Within PBEsol, with HSE06's band energies, LuBiO$_3$ [#161] is found to have a magnitude of the Seebeck coefficient at an electron concentration of 10¹⁸ cm⁻³ in that model of 510 μV K⁻¹ and a HSE06 electron DOS effective mass of 2.03 mₑ.

CuPt-ordered Ga$_2$AsP was studied in PBEsol, with HSE06's band energies, where its magnitude of the Seebeck coefficient at an electron concentration of 10¹⁸ cm⁻³ in that model equals 230 μV K⁻¹ and its HSE06 electron DOS effective mass equals 0.17 mₑ.